Simulation summary

compound & case & theory & remark & result \\
\hline
dried amorphous SiO$_{2}$ with 1.4 × 10¹⁴ free OH/cm² and strained, exposed surface Si & reaction Si2H6 → SiH2(SiH3)* + H* (opening one of the surface's Si-O bonds), 1.45 nm² supercell & ωB97M-V//r2SCAN+rVV10 & not checked against measurements; one patch of a glass that a learned potential made; the slab has a lower form & adsorbed-product state energy with respect to the isolated reactants -1.75 eV \\
reaction cyclo[C(CH2CH3)(Si)CHCHCHCH]* → (EtCp)* + Si* on Si-terminated NiSi2(111) & - & r2SCAN+rVV10//rev-vdW-DF2 & not checked against measurements & energy change of the surface reaction, each species adsorbed on its own -0.18 eV \\
bare Ir(111) & reaction Cl* + H* → HCl (ligand's removal by adsorbed hydrogen; following HCl → Cl* + H*), 1.02 nm² cell & RPBE//r2SCAN+rVV10 & not checked against measurements & reaction energy to the separated products 0.56 eV; surface reaction energy excluding product desorption 0.83 eV; desorption energy of the gaseous product -0.27 eV \\
bare Mo(110) & reaction TiCl4 → TiCl3* + Cl* (dissociative adsorption), 1.12 nm² cell & r2SCAN+rVV10 & not checked against measurements; the path is probably at a poor site & energy of reaction, from isolated reactants to product -3.61 eV \\
amorphous ZrO$_{2}$ network & reaction Zr-O + H2O → Zr-OH + H-O of one molecule with one Zr-O bond, averaged over 3 representative bonds & r2SCAN on r2SCAN+rVV10 geometries & the same calculation in r2SCAN+rVV10 missed its lab check on reaction energies; a learned potential made the glass; the search is unsure in glasses with a metal; at some sites the attacked bond doesn't fully break & energy change on reaction, starting from the free gas and the gas-free glass (negative when favoured) 0.43 eV \\
dissociation of adsorbed CHCC into CCC* and H* on Al-terminated θ-CuAl$_{2}$(001) & - & RPBE//rev-vdW-DF2 & not checked against measurements; the surface itself rearranges & energy change of the surface reaction, each species adsorbed on its own 0.96 eV \\
Langmuir–Hinshelwood reaction between Mo(NH)I$_{2}$* and H* giving Mo(NH)I* and HI* on Mo/N-terminated beta-Mo$_{2}$N(001) & - & r2SCAN+rVV10//rev-vdW-DF2 & this method puts whole depositions too far uphill; the program warned about an electronic state & energy change of the surface reaction, each species adsorbed on its own 2.03 eV \\
the reaction Si(CH3)(OH)* → SiCH3* + OH* on Ru(0001) & - & r2SCAN+rVV10//rev-vdW-DF2 & not checked against measurements & energy change of the surface reaction, each species adsorbed on its own 0.16 eV \\
clean GaAs(001)-β2(2×4), strained by +3.0% in its plane & reaction 2 As (top layer) → As2(g) + a dimer vacancy (desorption of a group V dimer) at the two atoms of one dimer (bare As and bare As), the dimer is a top one, 2.71 nm² cell & rev-vdW-DF2//r2SCAN+rVV10 & not checked against measurements; for the first to leave a perfect terrace & reaction energy to the separated products 3.02 eV \\
the reaction CHOH* → CH* + OH* on Ni/Si-terminated NiSi(111) & - & r2SCAN+rVV10//rev-vdW-DF2 & not checked against measurements & energy change of the surface reaction, each species adsorbed on its own -1.78 eV \\
bare Ge(100), with buckled dimers (p(2×2)) & reaction PH3 → PH2* + H*, 1.28 nm² cell & HSE06-D3(BJ)//r2SCAN+rVV10 & not checked against measurements & adsorbed-product state energy with respect to the isolated reactants -1.39 eV \\
amorphous SiO_x network with stoichiometry x = 1.5 (represented by Si$_{44}$O$_{66}$) & reaction Si-Si + HF → Si-F + H-Si of one molecule with one Si-Si bond, averaged over 3 representative bonds & r2SCAN on r2SCAN+rVV10 geometries & the same calculation in r2SCAN+rVV10 missed its lab check on reaction energies; the glass is a bond-switching model & energy change on reaction, starting from the free gas and the gas-free glass (negative when favoured) -0.62 eV \\
reaction Ni(CH3NC(CH3)NCH2)(Me-amd)* → Ni(Me-amd)* + CH3NC(CH3)NCH2* on Al/Ni-terminated NiAl(110) & Me-amd: N,N'-dimethylacetamidinate & rev-vdW-DF2 & this method puts whole depositions too far uphill & energy change of the surface reaction, each species adsorbed on its own -0.08 eV \\
CH$_{2}$NH$_{2}$* → CHNH$_{2}$* + H* on the Si-terminated tetragonal WSi$_{2}$(112) surface & - & optB88-vdW//rev-vdW-DF2 & not checked against measurements; the surface itself rearranges & energy change of the surface reaction, each species adsorbed on its own 0.24 eV \\
reaction CH$_{3}$C(CH$_{3}$)C(CH$_{3}$)CH$_{3}$* → CH$_{3}$C(CH$_{2}$)C(CH$_{3}$)CH$_{3}$* + H* on Ru/Si-terminated CsCl-type RuSi(110) & - & optB88-vdW//rev-vdW-DF2 & not checked against measurements & energy change of the surface reaction, each species adsorbed on its own 0.23 eV \\
scission of surface-bound CCCHCH(O)O into surface-bound CHCC and HCOO on W(110) & - & rev-vdW-DF2 & not checked against measurements & energy change of the surface reaction, each species adsorbed on its own 0.17 eV \\
OSG (SiCOH) with one methyl group per three Si atoms (modeled as Si$_{30}$C$_{10}$O$_{55}$H$_{30}$) & reaction Si-CH3 + NH3 → Si-NH2 + CH4 of one molecule with one Si-CH3 bond, scission of one 1.83 Å bond chosen for its low-lying transition state, with 3 O and 1 C around the attacked silicon and 3 H and 1 Si around the leaving carbon, whose other bonds lie 110°, 111° and 112° from it & rev-vdW-DF2 on r2SCAN+rVV10 geometries & the same calculation in r2SCAN+rVV10 missed its lab check on reaction energies; the glass is a bond-switching model & energy change on reaction (starting from the free gas and the empty glass, by-product lost to the gas phase, negative if energetically favoured) -0.73 eV \\
the reaction CHCHCHCC* → CHCHCH* + C2* on Al-terminated RuAl(100) & - & rev-vdW-DF2 & not checked against measurements & energy change of the surface reaction, each species adsorbed on its own 0.32 eV \\
fluorosilicate glass (SiOF) with 7% F (modelled as Si36F8O68) & reaction Si-O + HCl → Si-Cl + H-O of one molecule with one Si-O bond, mean over 3 typical bonds & PBE0-D3(BJ) on r2SCAN+rVV10 geometries & the same calculation in r2SCAN+rVV10 missed its lab check on reaction energies; the glass is a bond-switching model; at some sites the attacked bond doesn't fully break & energy change on reaction, starting from the free gas and the gas-free glass (negative when favoured) 0.96 eV \\
clean (111) facet of Cu & reaction HfCp(NMe2)3 → Hf(C5H5)(NMe2)2* + NMe2* (HfCp(NMe2)3 = (cyclopentadienyl)tris(dimethylamido)hafnium) at a full inhibitor layer of 1,2,4-triazole (bound by triazole → C2H2N3* + ½ H2; 5.4 per nm²), 1.48 nm² supercell & optB88-vdW//r2SCAN+rVV10 & not checked against measurements; the inhibitors move aside, over an unknown barrier & adsorbed-product state energy with respect to the isolated reactants -0.94 eV \\
amorphous Si$_{44}$N$_{62}$H$_{26}$ (a model of SiN:H at 20 at.% H concentration) & reaction Si-H + HF → Si-F + H2 of one molecule with one Si-H bond, at one typical bond of length 1.47 Å, where the Si under attack is bound to H at 1.47 Å and three N at 1.74, 1.75 and 1.77 Å, and the departing H to 1 Si & PBE0-D3(BJ) on r2SCAN+rVV10 geometries & the same calculation in r2SCAN+rVV10 missed its lab check on reaction energies; the glass is a bond-switching model & energy change on reaction (starting from the free gas and the empty glass, by-product lost to the gas phase, negative if energetically favoured) -1.26 eV \\
amorphous Si$_{3}$N$_{4}$ film surface with NH$_{2}$ and NH site densities of 4.3 and 4.3 nm⁻², respectively & reaction N-H* + HBpin → N-B(pin)* + H2 (HBpin = pinacolborane), 1.16 nm² supercell & rev-vdW-DF2//r2SCAN+rVV10 & not checked against measurements; its edge-sharing tetrahedra may be unusually reactive; one patch of a glass that a learned potential made; the slab has a lower form & adsorbed-product state energy with respect to the isolated reactants -1.12 eV; overall reaction energy, separated reactants to separated products -1.05 eV; overall reaction energy, separated reactants to separated products (annealed surface) -1.16 eV; desorption energy of the gaseous by-product 0.07 eV \\
SiF$_{4}$_ad → SiF$_{3}$_ad + F_ad on IrSi (011) (Si-terminated, axes b < a < c) & - & RPBE//rev-vdW-DF2 & not checked against measurements & energy change of the surface reaction, each species adsorbed on its own -0.99 eV \\
(0001) surface of Al$_{0.25}$Ga$_{0.75}$N, hydrogen-terminated away from the reaction site & reaction Mg(C5H5)2(g) + NH2* → NH(MgC5H5)* + C5H6(g) (exchange with a surface group; the two bonds swap partners) at a surface Ga atom, H adatoms at 0.75 per surface atom, one of them on an adjacent Ga, 1.04 nm² cell & RPBE//r2SCAN+rVV10 & not checked against measurements; one random arrangement of the alloy; the surface rearranged as it relaxed & reaction energy ΔE, separated reactants → separated products 0.29 eV; energy of the adsorbed products relative to the separated reactants, before desorption 0.56 eV; desorption energy of the gaseous product -0.26 eV \\
surface reaction Rh(CH$_{2}$CHCH$_{2}$)$_{2}$_ads → Rh(CH$_{2}$CHCH$_{2}$)(CH$_{2}$CHCH)_ads + H_ads on single-crystal Rh(211) & - & r2SCAN+rVV10//rev-vdW-DF2 & this method puts whole depositions too far uphill; the slab's lower magnetic state isn't used & energy change of the surface reaction, each species adsorbed on its own -0.31 eV \\
otherwise H-covered diamond(001)-2×1 & reaction CH3* → CH2* + H* (decomposition of an adsorbed fragment; the group's H moves to a surface C atom that is bonded to its site) at the two atoms of one dimer (C-CH3 and bare C), 1.01 nm² surface cell & RPBE//r2SCAN+rVV10 & not checked against measurements & Δ$_{r}$E -0.21 eV \\
otherwise Cl-covered Si(001)-2×1 & reaction H* + H* → H2(g) (recombinative desorption) at the two atoms of one dimer (Ge-H and Ge-H), 2.36 nm² cell & rev-vdW-DF2//r2SCAN+rVV10 & not checked against measurements & reaction energy to the separated products 1.18 eV; surface reaction energy excluding product desorption 1.07 eV; desorption energy of the gaseous product 0.11 eV \\
decomposition of MoOCl$_{3}$* into MoOCl$_{2}$* and Cl* over the Mo/Si-terminated (110) facet of MoSi$_{2}$ in its tetragonal phase & - & rev-vdW-DF2 & this method puts whole depositions too far uphill & energy change of the surface reaction, each species adsorbed on its own 0.10 eV \\
amorphous MoO$_{3}$ with 4.1 OH/nm² (model of the native oxide on Mo) & reaction HfCpCl3 → Hf(C5H5)Cl2* + Cl* (HfCpCl3 = trichloro(cyclopentadienyl)hafnium), 1.46 nm² supercell & ωB97M-V//r2SCAN+rVV10 & not checked against measurements; one patch of a glass that a learned potential made & adsorbed-product state energy with respect to the isolated reactants -0.90 eV \\
the reaction CHCC* → CCC* + H* on Ni(111) & - & rev-vdW-DF2 & not checked against measurements & energy change of the surface reaction, each species adsorbed on its own 0.37 eV \\
dissociation of adsorbed SiHF$_{3}$ into SiHF$_{2}$* and F* on Si-terminated Mo$_{3}$Si(110) & - & rev-vdW-DF2 & not checked against measurements & energy change of the surface reaction, each species adsorbed on its own 0.01 eV \\
reaction Sc(CH$_{3}$)Br$_{2}$* + H* → ScBr$_{2}$* + CH$_{4}$* on the Al/Sc-terminated Al$_{3}$Sc(111) surface & - & optB88-vdW//rev-vdW-DF2 & this method puts whole depositions too far uphill & energy change of the surface reaction, each species adsorbed on its own 0.12 eV \\